α-Al2O3 [R-3c], H–Mg defect pair (H(i)–Mg(Al)), charge -1, spin 1/2, about C3 symmetry, nucleus: Al with 6 O at 1.86 to 1.98 Å, 3.66 Å from the atom with the most spin, mean of 3 alike by DD-PBE0 on HSE06 geometries (remark: this charge is never the stable one) -> ²⁷Al CQ 2.10 MHz, spin density integrated over the atom's Voronoi cell 0.002 electrons
wurtzite AlN [P6_3mc], nitrogen–aluminum divacancy (V(N)–V(Al)), charge +3, spin 3/2, about Cs symmetry, nucleus: Al with 4 N at 1.89 to 1.90 Å, 2.84 Å from the atom with the most spin by PBEsol on HSE06 geometries (remark: a state with opposed spins is lower; the ground state is unsure) -> ²⁷Al CQ 1.10 MHz, spin density integrated over the atom's Voronoi cell -0.001 electrons